Simulation summary

crystal; space group; functional; result
IrRh2Sc3; P-3m1; r2SCAN; "density of states at the Fermi level with spin-orbit coupling 0.28 per eV per atom; E_coh (SOC) 5.91 eV/atom"
As3Sn2Zn; Cc; r2SCAN+rVV10; density of states at the Fermi level with spin-orbit coupling 0.34 per eV per atom